Relaxed structures from a DFT study of interstitial Ru in In4AsP3 (P-43m)

They can include metastable forms and reference structures, such as a clean host or a free molecule. Learned potentials proposed many of the starting structures, and made any amorphous part.

A periodic cell (As6In24P18Ru, atomic moments summing to 1.5 μB), relaxed in r2SCAN+rVV10 with forces of up to 0.16 eV/Å left:
49
Lattice="-5.9341 -5.9341 5.9341 -5.9341 5.9341 5.9341 -5.9341 0 -11.8683" pbc="T T T"
In -7.539 1.438 -7.506
P -8.947 -2.973 -6.105
As -5.865 0.05 -6.04
P -8.965 2.882 -5.986
As -11.652 -5.737 -5.736
In -7.427 -1.5 -4.742
In -10.391 1.403 -4.461
In -13.27 4.482 -4.529
In -9.808 -3.86 -3.869
P -12.042 -2.968 -3.004
P -8.892 -0.082 -2.954
P -2.937 -0.017 -2.977
P -11.908 2.877 -3.025
P -5.953 2.913 -3.024
P -5.98 -2.912 -2.925
Ru -8.127 -2.224 -2.193
In -13.458 1.441 -1.619
In -10.683 -1.49 -1.492
In -4.419 -1.475 -1.49
In -7.453 1.477 -1.515
In -10.42 4.298 -1.545
P -8.888 -2.937 -0.071
As -5.935 0.022 0.023
P -8.926 2.932 -0.003
As -11.989 0.064 0.056
In -13.422 -1.634 1.432
In -10.31 -4.441 1.485
In -7.466 -1.492 1.49
In -10.41 1.526 1.535
In -4.422 1.531 1.523
In -7.453 4.382 1.504
P -6.011 -3.013 2.915
P -14.88 -0.188 2.92
P -2.994 -0.075 2.893
P -8.948 -0.007 2.955
P -5.951 2.959 2.986
In -4.516 -1.533 4.313
In -10.38 -1.571 4.37
In -13.375 1.169 4.405
In -7.47 1.491 4.406
In -7.354 -4.544 4.487
In -4.539 4.476 4.502
P -8.932 -3.038 5.846
As -5.98 -0.059 5.883
P -8.87 2.992 5.912
As -11.794 -0.071 5.975
In -7.55 -1.536 7.339
In -10.336 1.561 7.426
P -8.981 -0.07 8.844

A periodic cell (As6In24P18Ru, charge -1, atomic moments summing to 0.8 μB), relaxed in r2SCAN+rVV10 with forces of up to 0.11 eV/Å left:
49
Lattice="-5.9341 -5.9341 5.9341 -5.9341 5.9341 5.9341 -5.9341 0 -11.8683" pbc="T T T"
In -10.335 -1.588 -7.408
In -7.452 1.464 -7.446
P -8.762 -2.989 -5.992
P -8.892 2.951 -5.97
As -11.848 -5.922 -5.926
As -11.843 -0.035 -5.933
As -5.939 -0.018 -5.923
In -10.358 1.532 -4.457
In -10.406 -4.37 -4.381
In -7.517 -1.401 -4.35
In -4.411 1.465 -4.418
P -11.929 -2.956 -2.959
P -2.956 -0.036 -2.964
P -5.903 2.935 -2.981
P -11.845 2.982 -3.015
P -8.935 0.087 -2.923
In -4.453 -1.59 -1.56
In -13.336 1.485 -1.593
In -10.357 -1.523 -1.533
In -7.414 1.539 -1.489
In -10.355 4.467 -1.548
In -7.535 -4.357 -1.409
As -11.847 -0.002 -0.019
As -5.923 -0.034 -0.026
P -8.87 3.006 -0.034
P -8.934 -2.916 0.08
In -13.346 -1.554 1.482
In -7.402 -1.505 1.545
In -1.508 -1.504 1.492
In -10.271 1.494 1.47
In -4.426 1.479 1.498
In -7.414 4.436 1.491
Ru -13.72 1.857 1.863
P -14.743 -0.057 2.949
P -11.836 2.885 2.87
P -5.922 -3.008 2.958
P -8.858 -0.01 2.981
P -2.982 -0.036 2.965
P -5.925 2.956 2.957
In -7.443 -4.45 4.416
In -10.368 -1.502 4.398
In -7.412 1.498 4.441
P -8.918 -2.984 5.908
As -11.871 0.018 5.9
P -8.885 2.951 5.931
In -7.47 -1.522 7.412
In -10.35 1.486 7.422
P -8.905 -0.029 8.872
In -10.356 -1.508 10.355

A periodic cell (As6In24P18Ru, charge +1, atomic moments summing to 2.3 μB), relaxed in r2SCAN+rVV10 with forces of up to 0.20 eV/Å left:
49
Lattice="-5.9341 -5.9341 5.9341 -5.9341 5.9341 5.9341 -5.9341 0 -11.8683" pbc="T T T"
In -7.509 1.489 -7.506
P -8.925 -3.014 -5.977
As -5.952 0.01 -6.02
P -8.939 2.915 -5.964
In -7.437 -1.534 -4.583
In -10.386 -4.461 -4.47
In -10.42 1.453 -4.475
In -4.47 1.476 -4.463
In -13.348 4.405 -4.414
P -11.921 -3.013 -3.03
P -8.886 0.015 -2.953
P -2.938 0.039 -3.008
P -11.868 2.919 -2.969
P -5.869 -2.922 -2.932
Ru -7.77 -1.848 -1.844
In -13.416 1.47 -1.565
In -10.527 -1.532 -1.535
In -4.28 -1.509 -1.526
In -7.466 1.602 -1.524
In -10.376 4.39 -1.527
As -6.073 -0.151 -0.14
P -8.88 -2.926 0.034
As -11.941 -0.008 -0.008
P -8.934 2.982 0.021
In -4.508 1.415 1.423
In -13.419 -1.56 1.47
In -10.392 1.471 1.475
In -7.449 4.416 1.511
In -7.476 -1.516 1.632
P -11.865 -2.954 2.924
P -14.879 -0.05 2.917
P -3.008 -0.038 2.909
P -5.952 2.912 2.92
P -5.917 -2.985 2.978
P -8.933 0.037 2.998
In -7.428 -4.43 4.42
In -10.369 -1.519 4.406
In -4.423 -1.522 4.409
In -13.395 1.361 4.387
In -7.435 1.508 4.437
In -4.447 4.38 4.382
P -8.96 -3.031 5.894
As -5.975 -0.071 5.91
As -11.87 -0.036 5.93
As -5.947 5.888 5.897
P -8.864 2.951 5.96
In -7.518 -1.557 7.402
In -10.382 1.509 7.411
P -8.943 -0.034 8.856

A periodic cell (As6In24P18Ru, charge +1, atomic moments summing to 2.4 μB), relaxed in r2SCAN+rVV10:
49
Lattice="-5.9341 -5.9341 5.9341 -5.9341 5.9341 5.9341 -5.9341 0 -11.8683" pbc="T T T"
P -8.871 -0.039 -8.865
In -10.357 -1.496 -7.402
In -7.439 1.522 -7.444
In -10.36 4.423 -7.433
P -8.907 -2.965 -5.933
As -11.864 -0.014 -5.894
As -5.911 0.05 -5.938
P -8.908 2.95 -5.938
As -11.844 5.921 -5.904
In -7.449 -1.47 -4.492
In -10.371 -4.391 -4.416
In -10.349 1.503 -4.408
In -13.332 4.418 -4.392
P -11.903 -2.952 -2.981
P -5.97 -2.911 -2.996
P -2.893 0.025 -2.98
P -8.884 -0.014 -2.944
P -11.865 2.934 -2.942
In -10.454 -1.459 -1.525
In -4.259 -1.463 -1.489
In -13.405 1.505 -1.506
In -7.469 1.566 -1.52
In -10.404 4.409 -1.479
Ru -6.921 -2.108 -0.97
P -8.961 -2.905 -0.043
As -11.892 0.048 0.031
As -5.947 0.072 0
P -8.922 2.98 0.026
In -10.33 -4.422 1.539
In -13.375 -1.525 1.471
In -7.417 4.376 1.524
In -10.341 1.504 1.55
In -4.365 1.486 1.579
In -7.436 -1.481 1.68
P -14.901 -0.069 2.921
P -11.87 -2.954 2.952
P -5.911 -2.975 3.022
P -8.918 0.018 3.047
P -5.922 2.934 2.99
In -10.37 -1.549 4.446
In -13.422 1.255 4.413
In -7.406 -4.435 4.48
In -7.407 1.504 4.479
P -8.91 -2.998 5.941
As -11.837 -0.047 5.98
P -8.862 2.963 5.979
In -7.48 -1.507 7.438
In -10.365 1.527 7.457
P -8.92 -0.002 8.904

A periodic cell (As6In24P18Ru, charge +3, net moment 1 μB), relaxed in HSE06 with forces of up to 0.15 eV/Å left:
49
Lattice="-5.9341 -5.9341 5.9341 -5.9341 5.9341 5.9341 -5.9341 0 -11.8683" pbc="T T T"
In -7.483 1.478 -7.475
As -5.917 0.041 -5.957
P -8.907 2.932 -5.984
P -8.765 -3.088 -5.912
As -11.873 -0.015 -5.898
In -10.341 1.51 -4.465
In -10.58 -4.391 -4.396
In -7.477 -1.3 -4.392
P -2.951 -0.05 -2.999
P -5.882 2.931 -2.962
P -11.822 3.004 -3.048
P -11.931 -2.911 -2.91
P -8.958 0.054 -2.903
In -13.319 1.484 -1.68
In -16.271 -1.506 -1.527
In -10.405 -1.468 -1.461
In -7.392 1.509 -1.519
In -4.36 -1.444 -1.426
In -10.422 4.367 -1.45
In -7.478 -4.389 -1.301
P -8.817 3.007 -0.051
As -5.956 -0.023 0.01
P -8.952 -2.907 0.063
As -11.963 0.116 0.105
In -10.334 -4.451 1.537
In -13.331 -1.68 1.464
In -10.166 1.483 1.457
In -4.419 1.489 1.5
In -7.383 4.411 1.517
In -7.403 -1.528 1.551
Ru -13.661 1.785 1.787
P -14.703 0.008 2.834
P -11.892 2.836 2.821
P -2.957 -0.051 2.947
P -5.912 -3.029 2.976
P -8.844 -0.019 2.984
P -5.899 2.954 2.965
In -7.472 -4.441 4.417
In -10.34 -1.506 4.403
In -4.521 -1.447 4.367
In -7.389 1.498 4.412
P -8.919 -2.993 5.912
As -11.838 -0.012 5.931
P -8.893 2.917 5.903
As -5.943 5.917 5.899
In -7.482 -1.535 7.403
In -10.338 1.496 7.431
In -7.458 4.414 7.393
P -8.9 -0.024 8.863

A periodic cell (As6In24P18Ru, charge +2), relaxed in HSE06:
49
Lattice="-5.9341 -5.9341 5.9341 -5.9341 5.9341 5.9341 -5.9341 0 -11.8683" pbc="T T T"
P -8.893 -0.001 -8.856
In -10.365 -1.554 -7.423
In -7.482 1.556 -7.386
As -5.945 -0.002 -5.955
P -8.901 -3.129 -5.937
As -11.855 0 -5.913
P -8.899 3.184 -5.939
In -10.316 1.557 -4.484
In -7.437 -1.556 -4.446
In -13.415 -1.433 -4.359
In -10.503 -4.29 -4.293
P -11.786 3.057 -3.063
P -5.915 -2.934 -2.962
P -8.908 0 -3.015
P -11.946 -2.882 -2.878
P -2.92 -0.012 -2.93
P -5.821 2.851 -2.867
P -14.883 0.017 -2.776
In -7.417 -4.408 -1.558
In -13.226 1.655 -1.643
In -10.32 4.502 -1.573
In -10.365 -1.459 -1.491
In -4.401 -1.511 -1.487
In -7.464 1.459 -1.49
P -8.944 2.969 -0.053
P -8.916 -2.979 -0.034
As -17.688 0.012 -0.007
Ru -14.832 -0.01 -0.006
As -11.984 0.013 0.002
As -5.935 -0.026 -0.001
In -10.309 -4.487 1.494
In -7.467 -1.511 1.488
In -1.505 -1.46 1.489
In -10.409 1.542 1.501
In -4.401 1.458 1.487
In -7.484 4.431 1.457
In -13.174 -1.651 1.653
P -14.781 0.014 2.78
P -8.948 -0.01 2.929
P -6.044 2.85 2.864
P -5.951 -2.934 2.962
In -4.63 4.287 4.278
In -7.394 -4.392 4.432
In -7.49 1.447 4.44
In -10.316 -1.502 4.476
As -11.867 0.007 5.933
P -8.857 -2.964 5.985
P -8.885 2.953 5.967
In -10.385 1.524 7.493

A periodic cell (As6In24P18Ru, charge +1, net moment 3 μB), relaxed in HSE06 with forces of up to 0.19 eV/Å left:
49
Lattice="-5.9341 -5.9341 5.9341 -5.9341 5.9341 5.9341 -5.9341 0 -11.8683" pbc="T T T"
In -7.473 1.496 -7.441
P -8.85 -2.98 -5.972
As -5.913 0.02 -5.957
As -11.856 -0.005 -5.912
P -8.891 2.98 -5.94
In -10.523 -4.369 -4.414
In -7.436 -1.409 -4.422
In -10.336 1.518 -4.445
P -8.891 0.033 -2.96
P -2.971 -0.033 -2.985
P -11.858 2.967 -3.015
P -11.931 -2.925 -2.937
In -13.331 1.488 -1.574
In -16.29 -1.506 -1.508
In -10.326 -1.516 -1.538
In -4.431 -1.529 -1.514
In -7.399 1.519 -1.52
In -10.405 4.375 -1.489
In -7.44 -4.4 -1.386
P -8.899 -2.932 0.033
As -11.809 0.018 -0.012
As -5.927 -0.015 -0.015
P -8.845 2.987 -0.032
In -10.336 -4.436 1.508
In -13.313 -1.534 1.475
In -7.407 -1.501 1.528
In -1.529 -1.505 1.494
In -10.225 1.492 1.48
In -4.42 1.495 1.5
In -7.409 4.428 1.508
Ru -13.741 1.603 1.729
P -11.86 2.887 2.878
P -11.831 -2.974 2.952
P -5.939 -3.004 2.969
P -14.819 -0.054 2.989
P -8.853 -0.01 2.988
P -2.977 -0.021 2.972
P -5.914 2.96 2.964
In -7.47 -4.446 4.421
In -10.345 -1.51 4.412
In -4.475 -1.51 4.413
In -7.405 1.509 4.436
P -8.905 -2.974 5.927
As -11.835 -0.01 5.937
P -8.899 2.95 5.918
As -5.952 5.924 5.921
In -7.476 -1.491 7.427
In -10.347 1.511 7.44
P -8.911 0.002 8.903

A periodic cell (As6In24P18Ru, net moment 2 μB), relaxed in HSE06 with forces of up to 0.11 eV/Å left:
49
Lattice="-5.9341 -5.9341 5.9341 -5.9341 5.9341 5.9341 -5.9341 0 -11.8683" pbc="T T T"
In -7.463 1.474 -7.454
In -10.351 -1.529 -7.411
P -8.832 -3.035 -5.998
P -8.897 2.948 -5.966
As -11.861 -0.014 -5.924
As -5.928 -0.002 -5.947
In -10.475 -4.388 -4.398
In -7.473 -1.394 -4.384
In -10.364 1.533 -4.448
P -11.934 -2.949 -2.958
P -2.963 -0.032 -2.968
P -5.906 2.946 -2.977
P -11.845 2.987 -2.995
P -8.919 0.066 -2.947
In -10.321 -1.548 -1.552
In -13.321 1.47 -1.578
In -16.282 -1.505 -1.516
In -4.449 -1.527 -1.512
In -7.416 1.532 -1.501
In -10.345 4.45 -1.524
In -7.476 -4.372 -1.391
As -11.819 -0.035 -0.043
As -5.941 -0.013 -0.004
P -8.87 2.989 -0.025
P -8.916 -2.936 0.07
In -10.352 -4.459 1.521
In -13.33 -1.566 1.459
In -7.403 -1.512 1.55
In -10.277 1.468 1.456
In -4.423 1.491 1.499
In -7.421 4.422 1.508
Ru -13.744 1.883 1.884
P -14.771 -0.055 2.901
P -11.789 2.901 2.896
P -5.909 -2.994 2.979
P -8.865 -0.011 2.978
P -2.975 -0.032 2.956
P -5.918 2.956 2.963
In -7.444 -4.448 4.415
In -10.36 -1.504 4.406
In -7.421 1.505 4.432
P -8.911 -2.986 5.909
As -11.864 -0.005 5.923
P -8.901 2.953 5.923
As -5.934 5.924 5.925
In -7.477 -1.513 7.411
In -10.354 1.496 7.429
In -7.446 4.418 7.423
P -8.902 -0.014 8.878

A periodic cell (As6In24P18Ru, charge -1, net moment 1 μB), relaxed in HSE06 with forces of up to 0.11 eV/Å left:
49
Lattice="-5.9341 -5.9341 5.9341 -5.9341 5.9341 5.9341 -5.9341 0 -11.8683" pbc="T T T"
In -7.528 1.474 -7.539
P -8.96 -2.954 -6.067
As -5.897 0.064 -6.064
P -8.974 2.891 -6.003
As -11.636 -5.726 -5.723
In -7.409 -1.494 -4.699
In -10.35 1.405 -4.426
In -9.748 -3.86 -3.79
P -5.956 -2.848 -3.052
P -12.024 -2.946 -3.024
P -2.93 -0.008 -2.975
P -11.915 2.893 -3.036
P -5.942 2.899 -3.024
P -8.891 -0.114 -2.943
Ru -8.117 -2.36 -2.113
In -13.473 1.485 -1.597
In -10.669 -1.466 -1.486
In -4.435 -1.492 -1.542
In -7.476 1.476 -1.538
In -10.422 4.304 -1.535
P -9.026 -2.869 -0.036
As -5.954 -0.004 -0.014
As -12.009 0.081 0.046
P -8.935 2.913 0.005
In -13.412 -1.642 1.422
In -10.312 -4.463 1.466
In -7.5 -1.512 1.466
In -4.435 1.498 1.489
In -7.468 4.367 1.508
In -10.42 1.503 1.552
P -6.01 -3.001 2.918
P -14.847 -0.221 2.94
P -2.986 -0.071 2.88
P -8.927 -0.008 2.968
P -5.938 2.947 2.971
In -4.509 -1.52 4.328
In -10.364 -1.586 4.362
In -13.329 1.191 4.408
In -7.471 1.51 4.417
In -7.33 -4.557 4.486
In -4.554 4.485 4.503
P -8.912 -3.049 5.847
As -5.97 -0.026 5.892
P -8.905 2.99 5.915
As -11.795 -0.102 5.977
In -7.54 -1.522 7.338
In -7.338 4.485 7.309
In -10.355 1.541 7.431
P -8.979 -0.06 8.86

A periodic cell (As6In24P18Ru, charge +4, net moment 2 μB), relaxed in HSE06:
49
Lattice="-5.9341 -5.9341 5.9341 -5.9341 5.9341 5.9341 -5.9341 0 -11.8683" pbc="T T T"
P -8.886 -0.019 -8.913
In -7.509 1.497 -7.422
As -11.859 -0.023 -5.868
As -5.938 0.033 -5.947
P -8.929 2.976 -5.939
P -8.851 -3.106 -5.823
In -10.665 -4.389 -4.412
In -7.46 -1.368 -4.39
In -10.341 1.512 -4.438
P -2.943 -0.011 -3.032
P -11.844 2.983 -3.008
P -11.968 -2.903 -2.884
P -8.923 0.048 -2.921
In -13.355 1.481 -1.657
In -10.329 -1.523 -1.541
In -7.369 1.515 -1.537
In -4.216 -1.361 -1.352
In -10.457 4.332 -1.405
In -7.439 -4.377 -1.336
P -8.774 3.024 -0.065
P -8.946 -2.922 0.043
As -5.948 -0.027 -0.008
As -11.875 0.146 0.116
In -10.365 -4.433 1.519
In -13.343 -1.626 1.48
In -7.405 -1.531 1.527
Ru -13.574 1.475 1.534
In -10.047 1.508 1.485
In -4.42 1.505 1.495
In -7.362 4.431 1.516
P -11.987 2.709 2.719
P -14.817 0.083 2.896
P -11.82 -2.957 2.965
P -5.932 -3.03 2.959
P -8.798 -0.028 3.007
P -5.897 2.96 2.965
In -4.587 -1.388 4.286
In -7.483 -4.421 4.421
In -10.327 -1.491 4.408
In -7.355 1.501 4.43
P -8.919 -2.973 5.919
As -11.827 -0.006 5.923
P -8.866 2.902 5.928
As -5.994 5.899 5.894
In -7.501 -1.514 7.426
In -10.35 1.503 7.431
In -7.462 4.412 7.432
P -8.931 -0.011 8.888
In -10.363 -1.501 10.356

A periodic cell (As6In24P18Ru, charge -2), relaxed in HSE06 with forces of up to 0.12 eV/Å left:
49
Lattice="-5.9341 -5.9341 5.9341 -5.9341 5.9341 5.9341 -5.9341 0 -11.8683" pbc="T T T"
In -7.52 1.477 -7.528
P -8.953 -2.958 -6.067
As -5.901 0.036 -6.059
P -8.974 2.9 -6.001
As -11.641 -5.731 -5.729
In -7.431 -1.482 -4.657
In -10.36 1.412 -4.423
In -9.725 -3.831 -3.756
P -12.03 -2.937 -3.016
P -6.001 -2.885 -3
P -8.866 -0.057 -3.002
P -2.937 -0.02 -2.97
P -11.922 2.906 -3.035
P -5.928 2.9 -3.031
Ru -8.164 -2.328 -2.115
In -4.449 -1.519 -1.558
In -13.459 1.482 -1.588
In -7.472 1.486 -1.557
In -10.598 -1.459 -1.507
In -10.403 4.312 -1.547
P -8.987 -2.95 -0.026
As -5.967 -0.021 -0.024
As -11.97 0.067 0.026
P -8.931 2.908 0
In -10.308 -4.476 1.448
In -13.396 -1.632 1.421
In -7.522 -1.537 1.455
In -4.451 1.489 1.476
In -7.471 4.369 1.502
In -10.449 1.543 1.567
P -6.009 -2.998 2.922
P -14.825 -0.213 2.944
P -2.992 -0.061 2.881
P -8.93 0.004 2.952
P -5.94 2.946 2.97
In -10.366 -1.572 4.35
In -4.496 -1.529 4.332
In -7.472 1.501 4.416
In -7.335 -4.563 4.479
In -13.363 1.23 4.467
In -4.548 4.483 4.498
P -8.924 -3.051 5.837
As -5.972 -0.037 5.893
P -8.904 2.987 5.918
As -11.796 -0.101 5.976
In -7.548 -1.537 7.341
In -7.347 4.489 7.313
In -10.361 1.538 7.432
P -8.975 -0.056 8.859

A periodic cell (As6In24P18Ru, charge -4), relaxed in HSE06 with forces of up to 0.13 eV/Å left:
49
Lattice="-5.9341 -5.9341 5.9341 -5.9341 5.9341 5.9341 -5.9341 0 -11.8683" pbc="T T T"
In -7.604 -1.613 -10.147
In -7.536 1.581 -7.486
In -10.368 4.428 -7.408
P -8.999 -2.766 -6.344
As -5.774 0.146 -6.151
P -8.882 3.028 -5.881
As -12.063 0.222 -5.709
In -10.635 -4.205 -4.778
In -7.496 -1.22 -4.807
Ru -8.157 -3.668 -4.303
In -10.403 1.709 -4.289
P -8.84 0.147 -3.082
P -12.022 -2.931 -3.038
P -3.032 -0.093 -2.931
P -5.829 2.896 -2.938
P -11.937 2.983 -2.741
P -14.766 0.139 -2.645
In -9.533 -2.309 -2.374
In -10.161 4.634 -1.832
In -4.703 -1.659 -1.696
In -7.488 1.575 -1.506
In -13.065 1.336 -0.807
As -11.231 -0.537 -0.285
P -8.96 3.056 -0.05
P -8.728 -3.126 -0.01
As -6.002 -0.026 -0.048
In -13.041 -1.49 1.385
In -10.364 1.314 1.377
In -10.274 -4.44 1.49
In -7.469 -1.546 1.506
In -4.496 1.491 1.479
In -7.477 4.349 1.56
P -14.39 0.154 2.768
P -12.026 2.602 2.807
P -8.846 -0.009 3.006
P -3.139 0.027 3.027
P -5.976 2.91 3.04
P -6.056 -2.944 3.081
In -10.3 -1.543 4.433
In -7.52 -4.52 4.493
In -7.579 1.59 4.541
In -4.757 -1.289 4.581
In -13.081 1.23 4.67
P -8.898 -2.973 5.995
P -9.104 3.027 5.993
As -6.089 5.764 5.997
As -11.609 -0.181 6.245
In -7.617 -1.386 7.608
In -10.299 1.568 7.737

A periodic cell (As6In24P18Ru, charge -3, net moment 1 μB), relaxed in HSE06 with forces of up to 0.16 eV/Å left:
49
Lattice="-5.9341 -5.9341 5.9341 -5.9341 5.9341 5.9341 -5.9341 0 -11.8683" pbc="T T T"
In -7.517 1.47 -7.519
P -8.965 -2.965 -6.106
As -5.894 0.017 -6.054
P -8.977 2.884 -5.999
As -11.639 -5.731 -5.724
In -7.452 -1.504 -4.661
In -10.335 1.401 -4.394
In -9.721 -3.841 -3.759
P -12.067 -2.955 -3.041
P -6.002 -2.86 -2.977
P -8.836 -0.048 -2.971
P -2.924 0.001 -2.965
P -11.921 2.895 -3.036
P -5.882 2.903 -3.034
Ru -8.184 -2.354 -2.147
In -4.437 -1.508 -1.56
In -13.454 1.478 -1.59
In -7.48 1.546 -1.571
In -10.613 -1.479 -1.541
In -10.391 4.269 -1.539
P -8.987 -2.91 -0.032
As -5.99 -0.014 -0.042
As -11.967 0.051 0.028
P -8.923 2.912 0.044
In -10.278 -4.458 1.426
In -13.388 -1.672 1.43
In -7.537 -1.528 1.464
In -4.469 1.477 1.455
In -7.46 4.379 1.527
In -10.47 1.565 1.589
P -6.008 -2.99 2.915
P -14.836 -0.269 2.932
P -2.997 -0.047 2.873
P -8.923 0.032 2.963
P -5.928 2.943 2.98
In -10.341 -1.56 4.346
In -4.495 -1.52 4.314
In -13.396 1.222 4.445
In -7.469 1.512 4.437
In -7.325 -4.553 4.48
In -4.54 4.482 4.505
P -8.925 -3.051 5.84
As -5.962 -0.037 5.901
P -8.905 2.995 5.936
As -11.807 -0.099 5.959
In -7.563 -1.529 7.339
In -7.348 4.494 7.327
In -10.374 1.53 7.428
P -8.984 -0.053 8.858

A periodic cell (As6In24P18Ru, charge +2, net moment 2 μB), relaxed in HSE06 with forces of up to 0.18 eV/Å left:
49
Lattice="-5.9341 -5.9341 5.9341 -5.9341 5.9341 5.9341 -5.9341 0 -11.8683" pbc="T T T"
In -7.48 1.485 -7.472
As -5.885 0.061 -5.973
P -8.899 2.943 -5.967
P -8.797 -3.023 -5.947
As -11.872 -0.011 -5.913
In -7.467 -1.3 -4.465
In -10.344 1.508 -4.459
In -10.549 -4.426 -4.402
P -2.964 -0.054 -2.98
P -5.89 2.938 -2.964
P -11.837 2.993 -3.039
P -11.917 -2.928 -2.931
P -8.934 0.041 -2.927
In -13.323 1.498 -1.627
In -16.273 -1.514 -1.526
In -10.386 -1.486 -1.483
In -4.423 -1.513 -1.481
In -7.399 1.507 -1.514
In -10.403 4.4 -1.501
In -7.489 -4.469 -1.311
P -8.839 3.01 -0.057
P -8.927 -2.924 0.042
As -5.936 -0.019 -0.001
As -11.914 0.073 0.056
In -10.319 -4.437 1.541
In -13.327 -1.625 1.473
In -7.4 -1.517 1.532
In -10.212 1.492 1.454
In -4.419 1.481 1.507
In -7.4 4.411 1.517
Ru -13.698 1.866 1.856
P -14.735 -0.021 2.887
P -11.845 2.888 2.86
P -5.932 -3.023 2.969
P -2.974 -0.057 2.973
P -8.855 -0.014 2.968
P -5.907 2.95 2.964
In -7.474 -4.448 4.417
In -10.333 -1.514 4.403
In -4.503 -1.51 4.412
In -7.407 1.5 4.417
P -8.912 -2.993 5.924
P -8.898 2.936 5.908
As -5.949 5.908 5.898
As -11.814 -0.025 5.952
In -7.473 -1.52 7.409
In -10.33 1.506 7.445
In -7.466 4.418 7.408
P -8.893 -0.015 8.882

A periodic cell (As6In24P18Ru, charge +1, net moment 1 μB), relaxed in HSE06 with forces of up to 0.10 eV/Å left:
49
Lattice="-5.9341 -5.9341 5.9341 -5.9341 5.9341 5.9341 -5.9341 0 -11.8683" pbc="T T T"
In -10.4 -1.556 -7.399
In -7.482 1.465 -7.449
P -8.757 -3.042 -5.97
P -8.897 2.954 -5.964
As -11.868 -0.014 -5.912
As -5.906 0.024 -5.947
In -10.359 1.535 -4.457
In -10.509 -4.373 -4.371
In -7.508 -1.332 -4.418
P -2.972 -0.06 -2.965
P -11.844 3.005 -3.029
P -11.951 -2.942 -2.936
P -8.931 0.075 -2.935
In -13.279 1.465 -1.61
In -4.471 -1.551 -1.521
In -16.276 -1.498 -1.517
In -10.325 -1.548 -1.547
In -7.409 1.534 -1.499
In -10.375 4.457 -1.542
In -7.519 -4.412 -1.331
As -11.809 -0.028 -0.051
P -8.861 3.023 -0.053
As -17.792 -0.001 -0.005
As -5.942 -0.023 -0.009
P -8.925 -2.927 0.082
In -13.289 -1.591 1.436
In -10.24 1.462 1.413
In -10.335 -4.456 1.546
In -1.532 -1.5 1.475
In -4.426 1.474 1.512
In -7.406 4.424 1.507
In -7.396 -1.509 1.557
Ru -13.755 1.899 1.898
P -11.844 2.848 2.834
P -14.698 -0.034 2.886
P -11.831 -2.991 2.965
P -5.929 -3.019 2.985
P -2.99 -0.062 2.986
P -8.861 -0.001 2.971
P -5.91 2.96 2.965
In -7.469 -4.46 4.427
In -10.349 -1.501 4.403
In -7.412 1.507 4.425
P -8.922 -2.992 5.92
As -11.836 0.001 5.934
P -8.905 2.952 5.909
In -7.489 -1.516 7.412
In -10.339 1.509 7.44
P -8.896 -0.004 8.884

A periodic cell (As6In24P18Ru, charge +3, net moment 3 μB), relaxed in HSE06:
49
Lattice="-5.9341 -5.9341 5.9341 -5.9341 5.9341 5.9341 -5.9341 0 -11.8683" pbc="T T T"
In -7.503 1.502 -7.441
As -5.931 0.035 -5.962
P -8.88 -3.043 -5.909
As -11.847 -0.022 -5.899
P -8.914 2.981 -5.938
In -10.614 -4.428 -4.383
In -7.431 -1.391 -4.391
In -10.342 1.508 -4.446
P -2.983 -0.041 -3
P -11.836 2.998 -3.015
P -11.951 -2.907 -2.91
P -8.914 0.035 -2.941
In -13.328 1.478 -1.642
In -10.34 -1.511 -1.533
In -7.377 1.502 -1.534
In -4.352 -1.506 -1.447
In -10.423 4.345 -1.418
In -7.442 -4.384 -1.326
P -8.941 -2.917 0.047
As -5.934 -0.036 -0.022
P -8.784 3.006 -0.049
As -11.85 0.114 0.073
In -10.36 -4.436 1.523
In -13.339 -1.583 1.478
In -7.407 -1.51 1.528
In -1.541 -1.508 1.493
In -10.113 1.516 1.493
In -4.424 1.491 1.495
Ru -13.574 1.574 1.533
In -7.381 4.438 1.528
P -11.908 2.813 2.832
P -14.8 0.099 2.916
P -11.834 -2.957 2.963
P -5.95 -3.023 2.96
P -8.823 -0.016 3.002
P -2.976 -0.027 2.969
P -5.903 2.959 2.964
In -7.496 -4.435 4.417
In -10.334 -1.497 4.411
In -4.52 -1.486 4.355
In -7.37 1.503 4.436
P -8.921 -2.977 5.925
As -11.826 -0.009 5.938
P -8.876 2.913 5.929
As -5.983 5.909 5.896
In -7.487 -1.503 7.412
In -10.348 1.51 7.444
P -8.916 -0.009 8.892
In -10.359 -1.503 10.356

A periodic cell (As6In24P18Ru, charge +3, net moment 5 μB), relaxed in HSE06:
49
Lattice="-5.9341 -5.9341 5.9341 -5.9341 5.9341 5.9341 -5.9341 0 -11.8683" pbc="T T T"
In -7.479 1.496 -7.449
As -5.895 0.047 -5.974
P -8.929 2.957 -5.959
P -8.844 -3.009 -5.875
As -11.865 -0.021 -5.921
In -10.372 1.503 -4.453
In -10.535 -4.416 -4.423
In -7.431 -1.338 -4.423
P -2.961 -0.013 -2.982
P -11.848 2.998 -3.014
P -11.929 -2.932 -2.939
P -8.927 0.048 -2.939
P -5.91 2.954 -2.939
In -13.364 1.507 -1.655
In -10.298 -1.574 -1.569
In -4.362 -1.47 -1.46
In -7.416 1.504 -1.488
In -10.391 4.377 -1.475
In -7.438 -4.41 -1.341
As -11.886 0.023 0.017
As -5.939 -0.021 -0.003
P -8.858 2.995 -0.014
P -8.923 -2.931 0.057
In -10.354 -4.433 1.538
In -13.363 -1.657 1.499
In -7.412 -1.495 1.538
In -1.535 -1.502 1.483
Ru -13.39 1.495 1.504
In -10.221 1.508 1.507
In -4.43 1.498 1.502
In -7.413 4.427 1.535
P -14.788 0.051 2.923
P -11.922 2.932 2.921
P -5.935 -2.996 2.976
P -8.876 -0.008 2.993
P -2.963 -0.016 2.96
P -5.919 2.954 2.965
In -7.466 -4.42 4.426
In -10.345 -1.505 4.432
In -4.478 -1.473 4.373
In -7.406 1.508 4.428
P -8.915 -2.979 5.932
P -8.893 2.936 5.922
As -5.96 5.915 5.903
As -11.838 -0.021 5.956
In -7.477 -1.503 7.412
In -10.361 1.525 7.439
P -8.925 -0.01 8.882
In -10.368 -1.505 10.346
